compound  symmetry  case  functional  remark  result
Na2HgSnCl6  R3  -  r2SCAN  -  softest optical mode frequency at q = 0 (negative if unstable) 51.95 cm⁻¹
Lu3In5  No. 65  -  MACE-MPA-0 (machine-learned potential)  -  softest optical mode frequency at q = 0 (negative if unstable) 20.75 cm⁻¹
CoAu7  No. 225  -  PBEsol  not the ground state  softest optical mode frequency at q = 0 (negative if unstable) 39.23 cm⁻¹
ScMnGa  No. 129  -  PBEsol  -  softest optical mode frequency at q = 0 (negative if unstable) 114.6 cm⁻¹
chloranil (C6Cl4O2)  -  at a pressure of 4.5 GPa  r2SCAN+D3(BJ)  -  softest optical mode frequency at q = 0 (negative if unstable) 32.98 cm⁻¹
NbNi7  No. 187  -  PBEsol  -  softest optical mode frequency at q = 0 (negative if unstable) 123.0 cm⁻¹
Fr3RbBrCl3  No. 38  -  PBEsol  -  softest optical mode frequency at q = 0 (negative if unstable) 23.08 cm⁻¹; mean high-frequency relative permittivity 2.617; onset of the high-absorption region (α ≥ 10/μm) 5.237 eV; reflectivity R(λ = 589 nm) 7.273 %; real refractive index (589 nm) 1.739; absorption index k at 589 nm 0.000
MgZr2Mo  No. 123  -  PBEsol  -  softest optical mode frequency at q = 0 (negative if unstable) 98.68 cm⁻¹
Ca2ScBiO6  No. 225  -  PBEsol  -  softest optical mode frequency at q = 0 (negative if unstable) -237.4 cm⁻¹
ScAsS2  No. 15  -  PET-OMAD-S (machine-learned potential)  -  softest optical mode frequency at q = 0 (negative if unstable) -148.9 cm⁻¹
AgNi  P4/mmm  -  SevenNet-l3i5 (machine-learned potential)  -  softest optical mode frequency at q = 0 (negative if unstable) 165.6 cm⁻¹
AlBN2  No. 156  -  PBEsol  -  softest optical mode frequency at q = 0 (negative if unstable) 301.7 cm⁻¹; mean high-frequency relative permittivity 4.936; mean long-wavelength refractive index 2.222; optical birefringence (extraordinary minus ordinary) 0.003